First-principles data

Crystal	Space group	Case	Method	Remark	Result
zinc-blende InP	F-43m	Sb on In's site, in its lowest form at each charge	r2SCAN	-	one third of the trace of the isotropic elastic dipole tensor, Tr(P)/3, in the +2 charge state with the Fermi energy at the valence-band edge (positive if the defect expands the lattice) 2.8 eV
zinc-blende GaP	F-43m	S_P defect, ground-state configuration in each charge state	DD-r2SCAN	not checked against measurements	one third of the trace of the isotropic elastic dipole tensor, Tr(P)/3, in the +1 charge state with the Fermi energy at the valence-band edge (positive if the defect expands the lattice) 1.2 eV
fluorite CaF2	-	K_i defect, at the energy minimum of the migration path	HSE06	not checked against measurements	one third of the trace of the isotropic elastic dipole tensor, Tr(P)/3, in the +1 charge state with the Fermi energy at the valence-band edge (positive if the defect expands the lattice) 11.2 eV
zinc-blende ZnSe	F-43m	Pb_Zn defect, ground-state configuration in each charge state	DD-r2SCAN	not checked against measurements	one third of the trace of the isotropic elastic dipole tensor, Tr(P)/3, in the +1 charge state with the Fermi energy at the valence-band edge (positive if the defect expands the lattice) 10.2 eV